Computed values

compound & space group & system & theory & remark & result \\
\hline
α-cristobalite SiO2(101) with 4.9 single silanols per nm² & - & reaction O-Ti(OtBu)3* + H2O → O-Ti(OH)(OtBu)2* + tBuOH (co-reactant's ligand exchange; following O-H* + Ti(OtBu)4 → O-Ti(OtBu)3* + tBuOH; the grafted Ti is bonded to one O of the surface), 1.63 nm² cell & transition-state theory on RPBE//r2SCAN+rVV10 & r2SCAN+rVV10 missed its lab check on barriers; a higher saddle may lie on the way & log10 of the gas-surface reaction rate per available site (s⁻¹) at a reactant partial pressure of 1 Torr and 100 °C -7.2; log10 of the gas-surface reaction rate per available site (s⁻¹) at a reactant partial pressure of 1 Torr and 200 °C -5.4; log10 of the gas-surface reaction rate per available site (s⁻¹) at a reactant partial pressure of 1 Torr and 300 °C -4.3; log10 of the gas-surface reaction rate per available site (s⁻¹) at a reactant partial pressure of 1 Torr and 400 °C -3.4; common logarithm of the rate coefficient in s⁻¹ for reaction from the adsorbed state at T = 100 °C 0.0; common logarithm of the rate coefficient in s⁻¹ for reaction from the adsorbed state at T = 200 °C 2.5 \\
reaction Ni(CH2CHCH)(Cp)* → Ni(Cp)* + CH2CHCH* on Ni/Si-terminated NiSi(010) (axes b < a < c) & - & - & harmonic transition-state theory on rev-vdW-DF2 & this method missed its lab check on barriers; an adsorbate's ring lies on the surface, and has nearly left its metal & log10 of the forward rate coefficient in s⁻¹ at 200 °C 6.8; log10 of the forward rate coefficient in s⁻¹ at 300 °C 7.9; log10 of the forward rate coefficient in s⁻¹ at 400 °C 8.7 \\
dissociation of adsorbed N₂H₄ to adsorbed NH₂NH and H on Ir(111) with 1.9 preadsorbed acetylacetonate ligands per nm² & - & 1.61 nm² cell, acac: acetylacetonate & optB88-vdW//rev-vdW-DF2 & not checked against measurements & ΔE_rxn (species adsorbed separately) 0.00 eV \\
diamond(111) with 1 ML of H (one on each surface C atom) & - & band of the symmetric N-C stretch of CH3 bonded to N (mixed with the motion of the slab's own bonds; 4 modes per cell) at the reacting site after the step C-H* + Hf(NMe2)4 → C-Hf(NMe2)3* + HNMe2, cell area 0.9 nm² & rev-vdW-DF2 & not checked against measurements; the product may have lower forms; less sure, as it couples to atoms that were held & infrared intensity per cell for polarization perpendicular to the surface 19 km/mol \\
the reaction Rh(cod)(Cp)* + H* → Rh(cod)* + CpH* on Rh(100) & - & cod: 1,5-cyclooctadiene & harmonic transition-state theory on r2SCAN+rVV10//rev-vdW-DF2 & the same calculation in rev-vdW-DF2 missed its lab check on barriers; the path may rise further; only an estimate, as no saddle converged & log10(kf/s⁻¹) at 200 °C, per site at unit coverages 10.0; log10(kf/s⁻¹) at 300 °C, per site at unit coverages 10.4; log10(kf/s⁻¹) at 400 °C, per site at unit coverages 10.6; common logarithm of the rate constant of the back reaction in s⁻¹ per site, at 300 °C and unit coverages -4.8 \\
initially adsorbate-free TiN(100) slab with O added at an areal density of 5.6 nm⁻² & - & recoil ejection of TiO2 from the surface, 16.89 eV outward normal kick, whole TiO₂ moiety with shared ligands, anchored by 2 Ti-N and 2 O-Ti bonds, Ti 1.04 Å below the highest atom, 0.71 nm² cell, 0 K, 1 trajectory & r2SCAN molecular dynamics & - & TiO₂ height at 8.41 fs relative to its initial position 0.520 Å; TiO₂ height at 17.26 fs relative to its initial position 1.01 Å; TiO₂ height at 28.59 fs relative to its initial position 1.54 Å; TiO₂ height at 40.54 fs relative to its initial position 2.01 Å; TiO₂ height at 56.41 fs relative to its initial position 2.55 Å; TiO₂ height at 73.26 fs relative to its initial position 3.04 Å \\
reaction Ti(N(CH3)2)2Cl2* → Ti(N(CH3)2)Cl2* + N(CH3)2* on Al-terminated Al3Ti(110) precovered with 17.1 Al per nm² & - & surface cell area 1.4 nm² & r2SCAN+rVV10//rev-vdW-DF2 & the same calculation in rev-vdW-DF2 missed its lab check on clean surfaces' barriers; no saddle was found on the path & peak energy of the proposed reaction pathway with respect to the gaseous reactant -0.70 eV; gas-referenced peak energy of the proposed pathway relative to that on the bare surface 0.90 eV \\
oxygen vacancy in amorphous In–Ga–O (In:Ga = 1:5) & - & sample #6, 180 atoms & r2SCAN + transition-state theory & a learned potential made the glass; not checked against measurements; corrected for the glass's own relaxation & log10 of the diffusion pre-exponential factor D0 in cm²/s, charge state +2, 100 to 400 °C -0.6 \\
the reaction Al(C2H5)2Cl* → Al(C2H5)Cl* + C2H5* on Al/Cu-terminated θ-CuAl2(101) & - & - & optB88-vdW//rev-vdW-DF2 & this method puts whole depositions too far uphill & ΔE_rxn (species adsorbed separately) 0.07 eV \\
hexagonal TaN (tantalum nitride) & P6̄2m, No. 189 & vacancy-assisted In migration, substitutional on the Ta site, paired with V_Ta & optB86b-vdW on r2SCAN geometries & the same calculation in r2SCAN missed its lab check; may not be converged with the cell's size & diffusion activation energy at constant vacancy concentration 4.69 eV \\
amorphous indium-zinc oxide (1:3 In:Zn) & - & O atom (bonded to 1 In and 3 Zn; 3.92 Å from the defect) at an O vacancy holding one H (charge -1; as H on metal; the missing O was bonded to 1 In and 3 Zn; nearest metals Zn at 1.3 Å, In at 2.0 Å, Zn at 2.1 Å, Zn at 2.3 Å and Zn at 3.1 Å) & HSE06 on r2SCAN geometries & such values missed their lab check; a learned potential made the glass; it may ionize in a larger cell; metals trap two of the electrons, and in HSE06 such forms are almost never as stable as charge +1 & oxygen-17 quadrupolar coupling C_Q -2.45 MHz \\
an α-In2Se3-type monolayer of Ga2Se2Te (Se-Ga-Se-Ga-Te from the bottom) & - & relaxed from a polar start, fourfold metal below and sixfold above & PBEsol & not checked against measurements; rough, as the gap is nearly or fully closed & thickness from atomic positions (z_max − z_min) 6.42 Å; height of the middle anion above the metals' mean 0.407 Å; out-of-plane 2D polarisation (positive upwards) -5.91 pC/m; vacuum-to-vacuum electrostatic potential step (top minus bottom) -0.667 V \\
GB diffusion of Ti in the Σ5 (210)[001] symmetric tilt GB of fcc Cu & - & - & RPBE & the same calculation in r2SCAN missed its lab check; may depend on the cell's width & Ti_Cu–V_Cu pair migration barrier along [12̄0] 1.37 eV \\
a-Al₂O₃ functionalized with OH at 7.2 groups/nm² & - & Ru atom (in a molecule with no bond to the surface; bonded to 10 C) of intact adsorbed RuCp2, θ = 0.90 nm⁻² & r2SCAN+rVV10 & one small patch, and a learned potential made the glass; the surface is metastable, as it has a lower form & min. Ru-C bond distance 2.17 Å; longest Ru–C bond 2.19 Å; height above the topmost non-hydrogen atom of the adsorbate-free surface 1.5 Å \\
aminated monoclinic HfO2(001), with 3.8 bridging NH2 and 3.8 bridging OH per nm², then modified (NH2 replaced by Br: 0.9 per nm²) & - & recoil ejection of Br from the surface, kick along the outward normal to the Br atom, which has 1 Br-Hf bond to the surface and lies 0.19 Å below the highest atom, 1.06 nm² cell at 0 K & r2SCAN molecular dynamics & not checked against measurements & residual outward Ek of escaped Br (est., E_recoil = 6.237 eV) 0.42 eV; residual outward Ek of escaped Br (est., E_recoil = 7.352 eV) 1.56 eV \\
surface-hydroxylated m-ZrO₂(1̄11) (4.5 OH_br/nm²) & - & surface O atom (bonded to 3 Zr, and to Si of the adsorbate; 0.9 Å below the adsorbate-free surface's top heavy atom) beside intact adsorbed SiH2I2, θ = 0.75 nm⁻² & r2SCAN on r2SCAN+rVV10 geometries & at best metastable, as a reacted form is lower; a bond of the surface opens & ground-state partial charge on O from Bader analysis -1.49 e; atoms-in-molecules (AIM) charge on O with the core vacancy present and its charge counted -0.91 e \\
In-for-Ir substitution in amorphous Ir₄₅Ta₅₅ & - & averaged over the different sites & r²SCAN & this method missed its lab check; a learned potential made the glass; some hops end in hardly any well; only 2 sites gave a value; sites were chosen for an easy hop of the host's atom & difference in vacancy-mediated diffusion activation energy from Ir self-diffusion, taken as barrier difference less vacancy binding energy -0.60 eV \\
tetragonal rutile tin dioxide & - & substitutional Ni impurity at the Sn site, total spin moment of 3 μB in the -1 charge state and 2 μB in the -2 charge state & r²SCAN & the spin is unsure; such values missed their lab check & emission linewidth at 0 K for hole capture by the -2 charge state 0.48 eV \\
beta-silicon nitride & - & complex formed by a substitutional C impurity at the Si site and a substitutional Ti impurity at the Si site, charge -3, spin 1/2, about C1 symmetry, nucleus: Si with 4 N at 1.65 to 1.75 Å, 3.08 Å from the atom with the most spin & HSE06 & the isotropic part lacks core polarization & ²⁹Si principal hyperfine coupling constant (smallest in magnitude) -17.1 MHz; ²⁹Si hyperfine parameter A2 (principal values ordered by magnitude) -17.5 MHz; ²⁹Si HF tensor principal value Aii (largest in magnitude) -20.8 MHz \\
the reaction RuF5* → RuF4* + F* on Al-terminated RuAl(100) precovered with 5.6 CH3 per nm² & - & 1.07 nm² cell & optB88-vdW//rev-vdW-DF2 & the same calculation in rev-vdW-DF2 missed its lab check on clean surfaces' barriers; the layer rearranges into a higher form than its reference, and a lower one may exist; any barrier to entering the layer is left out & saddle-point energy with respect to the gaseous reactant -7.09 eV \\
the reaction AlH3Cl* → AlH3* + Cl* on Al-terminated NiAl(100) & - & - & harmonic transition-state theory on optB88-vdW//rev-vdW-DF2 & the same calculation in rev-vdW-DF2 missed its lab check on barriers & log10 of the forward rate coefficient in s⁻¹ at 200 °C 9.6; log10 of the forward rate coefficient in s⁻¹ at 300 °C 10.2; log10 of the forward rate coefficient in s⁻¹ at 400 °C 10.5; common logarithm of the rate constant of the back reaction in s⁻¹ per site, at 300 °C and unit coverages 9.1 \\
•O=Al2 center near the interface of a-Al₂O₃ with single-layer MoS₂ & - & 1.7 Å into the amorphous Al2O3 from interface 1, total charge 0, reaction: O-H + H′2 → O-H′ + HH′ & HISS & one path at one site in one model; an end point may not be fully relaxed; not checked against measurements & energy at the top of the reaction barrier, taking the isolated uncharged passivated site plus H₂ in vacuum as zero 1.40 eV; EFS relative to isolated neutral passivated site + H₂(g) 0.13 eV \\
adsorbate-free Mo(110) & - & band of the W-F stretch of F bonded to W (one mode per cell) at the reacting site after the step WF6 → WF5* + F*, cell area 1.1 nm² & rev-vdW-DF2 & such values missed their lab check in r2SCAN+rVV10; the product may have lower forms & harm. freq. 594 cm-1 \\
wurtzite gallium nitride & P6₃mc, No. 186 & complex formed by a substitutional Be impurity at the Ga site and a substitutional Zn impurity at the Ga site, total spin moment of 1 μB in the -1 charge state and 0 μB in the -2 charge state & HISS & the pair isn't bound at some charges; such values missed their lab check & vertical PL energy, conduction band electron captured by the defect at q = -1 1.56 eV; vertical photoionisation energy for electron release from charge state -2 3.37 eV; vertical emission energy for radiative capture of a hole by the defect in charge state -2 0.69 eV; vertical valence-band-to-defect transition energy, initial charge -1 2.49 eV \\